DFT results

Task: estimate the ωB97M-V/SMD//B3LYP-D4 with no outer waters result for the aqueous conversion of [Co(C2O4)2(H2O)2]²⁻ (octahedral, quartet, ligand bound by 4 carboxyl O) to [Co(C2O4)2(H2O)3]²⁻ (octahedral, quartet, ligand bound by 3 carboxyl O) (balanced by liquid water; ligand, in any protonation state: oxalate) (remark: not checked against measurements).
Answer: standard Gibbs energy change at 25 °C 29.4 kJ/mol